Calculated properties

- O-covered Ag(111) at a coverage of 4.6 O atoms/nm², starting from the clean surface, periodic surface cell, 0.86 nm² in area: r2SCAN+rVV10 (remark: a rebuilt layer, which a real surface needn't reach; from a provisional projection) ⟨ICOHP⟩ of intact Ag–Ag back bonds, before modification, surface Ag sites taking up 1 added O -0.62 eV, post-modification mean ICOHP of surviving Ag-Ag back bonds at surface Ag bonded to 1 added O -0.59 eV